Crystal & Case & Method & Remark & Result \\
\hline
methylated amorphous SiO2 (a model of SiOCH), with 2.8 Si-CH3 and 1.4 OH per nm² & reaction O-H* + BuCN → O-(BuCN·H)* (BuCN = pentanenitrile), 1.45 nm² cell & optB88-vdW//r²SCAN+rVV10 & r2SCAN+rVV10 missed its lab check on barriers; one patch of a glass that a learned potential made; the slab may have a lower form & activation barrier (from the adsorbed state) 2.05 eV; transition-state energy (relative to the separated reactants) 0.94 eV \\
Cl-terminated Si(001)-(2×1) except at the reaction site & reaction SiH2Cl2(g) → SiH2Cl* + Cl* (dissociative adsorption) at the two atoms of one dimer (bare Si and bare Si), in-plane supercell area 2.36 nm² & HSE06-D3(BJ)//r²SCAN+rVV10 with a CCSD(T) cluster correction & r2SCAN+rVV10 missed its lab check on barriers & activation barrier (from the adsorbed state) 0.24 eV; transition-state energy (relative to the separated reactants) -0.43 eV; reverse barrier 1.88 eV; overall barrier (largest rise from any state to a later one) 0.24 eV \\